Crystal, Case, Theory, Remark, Result
(O₂)_i in amorphous In–Ga–Zn–O (In:Ga:Zn = 2:3:1), "Fermi level at the CBM, referenced to gas-phase O₂", DD-PBE0, "a learned potential made the glass; not checked against measurements, and a related check on crystals missed; without dispersion", standard deviation among sites neighboring voids of the formation energy of the defect with charge 0 0.40 eV; standard deviation among sites neighboring voids of the formation energy of the defect with charge -1 0.37 eV; standard deviation among sites neighboring voids of the formation energy of the defect with charge -2 0.29 eV
N₂ as a molecular interstitial in an amorphous oxide with cation composition Ga:Zn = 1:5, "Fermi level at the CBM, referenced to gas-phase N₂", HSE06 (relaxed in HSE06), a learned potential made the glass; not checked against measurements; without dispersion, standard deviation among sites neighboring voids of the formation energy of the defect with charge 0 0.42 eV
an interstitial N2 molecule in amorphous In-Ga oxide (In:Ga = 3:1), "Fermi level at the conduction band minimum, against N2 gas", r²SCAN, a learned potential made the glass; not checked against measurements; without dispersion, standard deviation among sites neighboring voids of the formation energy of the defect with charge 0 0.24 eV
(O₂)_i in amorphous In–Ga–Zn–O (In:Ga:Zn = 3:1:2), "Fermi level at the CBM, referenced to gas-phase O₂", DD-PBE0, "a learned potential made the glass; not checked against measurements, and a related check on crystals missed; without dispersion", standard deviation among sites neighboring voids of the formation energy of the defect with charge 0 0.68 eV; standard deviation among sites neighboring voids of the formation energy of the defect with charge -1 0.30 eV; standard deviation among sites neighboring voids of the formation energy of the defect with charge -2 0.38 eV